Within RPBE, the (0001) surface of trigonal Pd2NiBiTe3 [P3m1] is found to have an oxygen adsorption energy calculated with the RPBE functional of 1.76 eV, an energy of adsorption of OH (GGA-RPBE) of 1.10 eV and an energy of adsorption of O minus that of OH using the Hammer–Hansen–Nørskov revised PBE (RPBE) functional of 0.65 eV.
Within RPBE, Rh11PdIn20Ga4Te4 [Amm2] is found to have an oxygen adsorption energy calculated with the RPBE functional of 0.54 eV, an energy of adsorption of CO (GGA-RPBE) of -1.36 eV and an energy of adsorption of O minus that of CO using the Hammer–Hansen–Nørskov revised PBE (RPBE) functional of 1.90 eV.
The (010) surface of orthorhombic HgAgPd4Y [Cmmm] (slab: large) was studied in RPBE, where its oxygen adsorption energy calculated with the RPBE functional equals 2.59 eV.
The (0001) surface of trigonal Ni2Fe [P-3m1] (slab: large) was studied in RPBE, where its oxygen adsorption energy calculated with the RPBE functional equals 0.56 eV.
Within RPBE, the (210) surface of orthorhombic GaFe2 [Pnma] is found to have an oxygen adsorption energy calculated with the RPBE functional of -0.52 eV.
Within RPBE, the (131) surface of monoclinic Y6N5F [C2/m] is found to have an oxygen adsorption energy calculated with the RPBE functional of -1.34 eV.
The (0001) surface of trigonal PdTe3 [P-3m1] was studied in RPBE, where its oxygen adsorption energy calculated with the RPBE functional equals 1.80 eV, its energy of adsorption of OH (GGA-RPBE) equals 1.06 eV and its energy of adsorption of O minus that of OH using the Hammer–Hansen–Nørskov revised PBE (RPBE) functional equals 0.74 eV.
Within RPBE, the (0001) surface of CdCl2-type NiI2 is found to have an oxygen adsorption energy calculated with the RPBE functional of 3.05 eV.